DFT results

Task: estimate the HISS result for near-interface N_O in an a-HfO₂/a-InGaZn₄O₇ stack (mixed Hf/In/Zn coordination (1/1/2), 0.8 Å inside a-InGaZn₄O₇ from interface 2) (remark: one site in one model; includes a wider rearrangement of the stack; not converged with the cell's size; the same calculation in HSE06 missed its lab check).
Answer: defect level (+5/+4) above EV of a-InGaZn₄O₇ 1.53 eV